## m-HfO2, vacancy–aluminum complex (VO–AlHf), on O bonded to 3 Hf at 2.08 Å on average, magnetization 1 μB per cell at charge 0 and 0 μB per cell at charge -1, not the lowest-energy form at charge -1
HISS results
remark: the host also self-traps holes; such values missed their lab check
vertical emission energy for radiative hole capture at charge state -1: 4.45 eV
vertical optical ionization energy, hole to the valence band, initial charge state 0: 6.56 eV